Calculated properties

Q: What does ωB97X-D3(BJ) give for gaseous POI2⁺ (singlet, cation of: diiodooxophosphorus)?
A: The P–O separation is 1.445 angstrom, the P–I distance (center to ligand) is 2.287 angstrom, the ∠I–P–I is 116 degrees and the I–P–O angle is 122 degrees.

Q: What does B3LYP-D4/C-PCM give for the second transition state in the aqueous cleavage of the P-O bond of PO(OH)2-OSi(OH)3 (a cluster model of phosphosilicate glass) by HF (3 further explicit waters, etchant at 1 mol/L, associative path; at this point: P-O breaks and 2 H transfers)?
A: The P-O bond distance (bond to the leaving group) is 2.127 angstrom and the imaginary-mode frequency ν_i (magnitude) is 161 cm⁻¹.